Simulation summary

compound; symmetry; functional; compression modulus [GPa]
MnMoAl; P4/nmm, no. 129; r²SCAN; 196
BaGeTe₂; R3̄m, no. 166; GGA-PBEsol; 41
Sr₃SiO; Imma, no. 74; GGA-PBEsol; 51
TiHfNbIr; F4̄3m, no. 216; SevenNet-0 (machine-learned potential); 193
WPtAg; P4/nmm; HSEsol; 215
NaLi₂SbBr₆; R3̄, no. 148; GGA-PBEsol; 14
Ba₂Cl₅; Ibam, no. 72; GGA-PBEsol; 36
CaZrPd₂; P4/mmm, no. 123; PET-OMat-S (machine-learned potential); 72
MgCaTe₂; P4/mmm, no. 123; GGA-PBEsol; 44
Ru₄PtAl₅; P4/mmm, no. 123; HSE; 220
W₃TiRh₂; Fmm2, no. 42; PET-MAD-S 1.6 (machine-learned potential); 251
Zn₈Se₃Te₅; P3m1, no. 156; GGA-PBEsol; 54
CdHgBi₂As₂; Pm, no. 6; PET-OMat-S (machine-learned potential); 32
Cd2Zn3S4Se; Imm2; GGA-PBEsol; 69
LuNbS₄; P2/c, no. 13; PET-MAD-S 1.6 (machine-learned potential); 81
Be₂Hg₂SeS₃; Pm, no. 6; GGA-PBEsol; 72
TaW3; Immm; EAM (force field); 274
HfSiC₂; P6₃mc, no. 186; PET-OMat-S (machine-learned potential); 157
W₂RuPt₃Ni₂; Fmmm, no. 69; PET-OMat-S (machine-learned potential); 264
Pt₂S₂ClF₃; P1, no. 1; r2SCAN+rVV10; 23
In₂AlNSb₂; P3m1, no. 156; PET-MAD-S 1.6 (machine-learned potential); 57
BaNi₂Cd; R3̄m, no. 166; PET-OMat-S (machine-learned potential); 53
Mg₂InGa₃O₈; R3̄m, no. 166; PET-OMAD-S (machine-learned potential); 160
Rb₂CaCl₄; I4/mmm, no. 139; GGA-PBEsol; 20
TaRuCoZn; F-43m; GGA-PBEsol; 241
MgHgCdS₃; Imm2, no. 44; PET-OMAD-S (machine-learned potential); 58
Mg2SbN; R-3m; GGA-PBEsol; 78
Mo3B4; Immm; HSE; 337
NiSbTe; Pmn2₁, no. 31; GGA-PBEsol; 95
CuHg₂GaS₄; I4̄2m, no. 121; GGA-PBEsol; 72
In₅Sb₃Se₃; Pmm2, no. 25; PET-MAD-S 1.6 (machine-learned potential); 26
Hg3ZnSe2Te2; Pmm2; GGA-PBEsol; 48